crystal	space group	functional	result
CoAg8	I4/mmm	r²SCAN	calculated density 10.12 g/cm³; average nearest-neighbour interatomic distance 2.831 Å; unit-cell parameter a 8.619 Å; unit cell dimension c 4.072 Å; average distance from the Co site to its 12 nearest neighbors 2.846 Å
SrHfN2O8	P-3	PBEsol	calculated density 5.136 g/cm³; average nearest-neighbour interatomic distance 1.534 Å; unit-cell parameter a 4.636 Å; unit cell dimension c 7.334 Å; average distance from the N site to its 4 nearest neighbors 1.373 Å
Y6AsS4	Cmcm	PBEsol	calculated density 5.118 g/cm³; average nearest-neighbour interatomic distance 2.693 Å; unit-cell parameter a 3.863 Å; b lattice parameter 12.63 Å; unit cell dimension c 19.58 Å; d$_{avg}$ (Y site to first-shell neighbours) 2.754 Å
LiY$_2$OsO$_6$	No. 14	PBEsol	calculated density 6.961 g/cm³; average nearest-neighbour interatomic distance 2.029 Å; unit-cell parameter a 5.243 Å; b lattice parameter 5.681 Å; unit cell dimension c 9.109 Å; β (conventional cell) 124.1 degrees